Computed values

Task: estimate the r2SCAN+rVV10, with independent particles result for tetragonal ordered Ga0.5Al0.5Bi (I-42d).
Answer: thin-film extinction coefficient (k) at λ = 365 nm 2.78 and n (film, λ = 365 nm) 4.09